Compound, Symmetry, Case, Theory, Remark, Result, measured
Pt2Sn3, P63/mmc, "Ge substituting for Pt, 6.25% Ge", r²SCAN, -, "near-Fermi-level density of states (DOS, window half-width ≈ 0.4 eV) 0.311 states/eV per atom", -
LiAg3Br4, I-42m, "substitutional Cd impurity at the Li site, site fraction 1/4", r²SCAN, -, ΔE_sub 3.07 eV, -
Sr2NH (strontium nitride hydride), R-3m, "(11-20) face, 13.2 Å thick layer", HISS, -, ionization potential (IP) 2.93 eV, -
Fe5Ni3Ir3Ga, C2, -, r²SCAN, doubtful, ΔE_f -0.17 eV atom⁻¹, -
tetragonal trilead tetraoxide, -, "substitutional Cr impurity at the Pb site (6-fold site), site fraction 1/12", HSE, -, theoretical highest occupied to lowest unoccupied eigenvalue gap 1.456 eV; total spin magnetic moment of the cell 2 μ_B; largest single-site spin moment (m_max) 2.079 μ_B, -
Au5In2Sb2, P-3m1, "(11-20) face, 4.1 Å thick layer", GGA-PBEsol, -, theoretical band-gap energy 0.00 eV, -
alpha-MoB2, P6/mmm, "Al substituting for B, 1 in 16", HSE, -, "near-Fermi-level density of states (DOS, window half-width ≈ 0.4 eV) 0.372 states/eV per atom", -
alpha-Ga2O3, R-3c, "Se substituting for O, 1 in 24", HSE, -, theoretical largest eigenvalue gap in the neighborhood of the Fermi level 3.183 eV; theoretical highest occupied to lowest unoccupied eigenvalue gap 3.183 eV, "undoped Ga2O3 (α, corundum, R-3c): band gap = 5.1 eV"
NiBi2O6, Pnnm, "neutral missing O atom (site 1 of 2), 36-atom host supercell", PBEsol+DMFT, -, largest lasting magnetic moment of any d shell in the paramagnetic regime 0.371 μ_B; maximum short-time (τ = 0) d-shell moment 1.304 μ_B, -
Pd3Te4, C2/m, -, vdW-DF-cx, -, "near-Fermi-level density of states (DOS, window half-width ≈ 0.4 eV) 0.443 states/eV per atom", -
Ti2Ru, I4/mmm, "(100) face, 7.6 Å thick layer", BEEF-vdW, doubtful: it includes the strain energy of another functional's geometry, γ_surf 2.54 J/m², -
La2ScAg, P4mm, "neutral Sc on the Ag site, pure-element reservoirs, 32-atom supercell", HSE, doubtful: it includes the strain energy of another functional's geometry, energy of formation 0.97 eV, -
MnFe8Co3Ni4, P4mm, -, GGA-PBEsol, doubtful, K_0 198 GPa, -
Ag6Cu3AlIn2, C2/m, -, GGA-PBEsol, -, K_0 117 GPa, -
V3Pd5, Cmmm, "substitutional Ti impurity at the vanadium site (next to 8 Pd and 4 V), site fraction 1/12", r²SCAN+D3(BJ)-ATM, -, ΔE_sub -0.54 eV, -
V2Pt3Zn, P4/mmm, "(110) face, 7.7 Å thick layer", MACE-MPA-0 (machine-learned potential), -, γ_surf 2.04 J/m², -
LaNiCuAl2, P4/nmm, "(100) face, 8.4 Å thick layer", HSE, -, theoretical band-gap energy 0.00 eV, -
BaIrPdO6, P312, -, r²SCAN, -, largest single-site spin moment (m_max) 1.214 μ_B, -
α-ThSi2-type lanthanum digermanide, I41/amd, "substitutional Si impurity at the Ge site, site fraction 1/20", r²SCAN+SOC, -, "near-Fermi-level density of states (DOS, window half-width ≈ 0.4 eV) 0.433 states/eV per atom", -
BaRuV2O8, P-3m1, "(10-10) face, 14.3 Å thick layer", HSE, -, magnetic moment 0.19 μB/atom, -
CdZn4Se4Te, R3m, -, GGA-PBEsol, -, K_0 57 GPa, -
SrPdAs, P63/mmc, "(11-20) face, 4.2 Å thick layer", r²SCAN, -, "near-Fermi-level density of states (DOS, window half-width ≈ 0.2 eV) 1.087 states/eV per atom", -
MgPtCuIn, F-43m, "(110) face, 11.2 Å thick layer", r²SCAN+SOC, -, work function Φ 4.21 eV, -
IrSbS, Pca21, "(010) face, 12.0 Å thick layer", GGA-PBEsol, -, EA 4.60 eV, -